DFT results

[LDA on rescaled PBEsol geometries] TiN (space group Fm-3m), open step along [11-2] on the N-ended (111) surface, unreconstructed, one layer high (remark: the same calculation in r2SCAN+rVV10 missed its lab check; may include a rearrangement that the flat terrace's cell can't make; the unreconstructed terrace may be unstable against steps): E_step per unit length (extrapolated to L → ∞ from terrace widths L = 4.5–13.4 Å) = -400.4 meV/Å
[LDA on r2SCAN+rVV10 geometries] short-circuited Ru(0001)/Hf₀.₅Zr₀.₅O₂(111)/Ru(0001) capacitor with a polar Pca2_1 film, 6 cation planes thick, ordered alloy, hcp Ru strained to fit the film, abrupt single-domain model, polarization counted from cubic fluorite, with Ge in place of all the outermost cations at its top interface, polarized away from the top interface (remark: not checked against measurements): through-thickness electric field in the film (positive along P, negative against it) = -2.7 MV/cm